Calculated properties

Formula & Symmetry & Case & Functional & Result \\
\hline
VPd₂Cu & Fmmm, no. 69 & niobium substituting for vanadium (Nb_{V}), 1 in 8 & BEEF-vdW & density of states within about 0.4 eV of the Fermi energy 0.766 states/eV per atom; spin polarization near E_F 6.77 %; total spin moment per cell 0.805 Bohr magnetons; largest local spin magnetic moment μ_spin 1.566 Bohr magnetons \\
EuPt₄In & F4̄3m, no. 216 & strontium substituting for europium (Sr_{Eu}), 1 in 4 & DFT (PBEsol) & density of states within about 0.4 eV of the Fermi energy 1.230 states/eV per atom; spin polarization near E_F 68.10 %; total spin moment per cell 19.73 Bohr magnetons; largest local spin magnetic moment μ_spin 6.600 Bohr magnetons \\
Ti₅CuSb₂ & I4/mcm, no. 140 & hafnium substituting for titanium (Hf_{Ti}) (6-fold site), 10% Hf & HSE12 & density of states within about 0.4 eV of the Fermi energy 0.559 states/eV per atom \\
SrLaTi₂O₆ & Pmn2₁, no. 31 & - & DFT (PBEsol) & density of states within about 0.4 eV of the Fermi energy 0.286 states/eV per atom \\